With PBEsol+DMFT, we obtain for Cu₃Rh₂ (I4/mmm) a calculated band gap of 0.00 eV.
With GGA-PBEsol, we obtain for ZnSiN2 (R-3m) (at 2 GPa) a calculated band gap of 2.27 eV.
Calculations on HgMg₇O₈ (Cmmm) with DD-r2SCANH yield a calculated band gap of 3.50 eV.
Calculations on Cs2SrF4 (I4/mmm) (-1% biaxial strain in the (001) plane) with HSE yield a calculated band gap of 7.66 eV.
Calculations on BiSbOS₂ (P4/nmm) with HSE06+D3(BJ) yield a calculated band gap of 0.54 eV.
Calculations on Zn₄CdSe₂Te₃ (R3m) with r²SCAN yield a calculated band gap of 0.68 eV.
Calculations on CoRhFeSi (F4̄3m) (+2% uniaxial strain along [001], other dimensions held) with HSE12s yield a calculated band gap of 0.00 eV.
Calculations on Rb₃BrI₂ (P3̄m1) (on the lattice of K3BrI2) with HSE12 yield a calculated band gap of 5.38 eV.